{"formula": "gaseous CuCl(NCMe)", "case": "name: (acetonitrile)chlorocopper", "xc": "ωB97M-V//ωB97X-D3(BJ)", "remark": "not checked against measurements; unsure, as CCSD(T) disagrees; the double hybrid and the other functionals disagree", "adiabatic ionization energy [eV]": 8.71}